Simulation summary

When CaSn(BO3)2 (R-3) is calculated with DFT-HSE06, the calculated electronic band gap is 5.9 eV.
When ScAl3 (I4/mmm, No. 139) is calculated with DFT-r2SCAN, the electron-phonon-coupling-weighted log-average phonon energy is 26.1 meV and the r2SCAN product λ⟨ω²⟩ of EPC constant and mean square phonon frequency is 251 meV².